vdW-DF predicts that arsenic replacing silicon in LaMg2Si2 (space group I4/mmm, tetragonal) (x_As = 4.17%) has an average DOS within approximately ±0.4 eV of the Fermi level of 0.419 states/eV per atom.
DFT-PBEsol gives a neutral missing carbon atom in C2In3La9 (space group P-3m1, trigonal) (28-atom cell, μ_i = μ_i(pure element)) a defect formation enthalpy ΔH_f of 0.64 eV.
Measurements on AlCo (Pm-3m) find a = 2.863 Å (B2) and a density of 6.04 g/cm³ (given as specific gravity). DFT (r2SCAN) predicts that B2 AlCo (space group Pm-3m, cubic) has an a of 2.821 Å, a crystal density of 6.353 g/cm^3, an avg. NN distance r_NN of 2.443 Å and an average nearest-neighbor distance around Co (CN = 8) of 2.443 Å.
DFT (LDA) predicts that silver replacing scandium in wolframite-type O4ScTa (x_Ag = 25%) has a total spin magnetic moment of the cell of 1.931 μ_B and a maximum local spin moment of 0.705 μ_B.
PET-OMat-S (machine-learned potential) gives palladium replacing nickel in Nb2NiPt (space group P4/mmm, tetragonal) (1 in every 8 substituted) a substitution energy of -0.29 eV.
SCAN+rVV10 gives Ga2Mn6Sn4Y (space group P6/mmm, hexagonal) an average DOS within approximately ±0.4 eV of the Fermi level of 0.580 states/eV per atom, a DOS spin polarization near E_F of -45.48 % and a maximum local spin moment of 2.657 μ_B.
hybrid DFT (HSE06) predicts that Ga substituting for Zn in chalcopyrite ZnSiAs2 (space group I-42d) (1 in 8) (remark: doubtful: it includes the strain energy of another functional's geometry) has a substitution energy of 1.18 eV.
HISS gives tantalum replacing cobalt in Heusler Co2MnSi (space group Fm-3m, cubic) (1 in every 16 substituted) (remark: doubtful: the average over energy may be far from the value at the Fermi level itself, and can even change the other way) a DOS spin polarization near E_F of 10.71 %.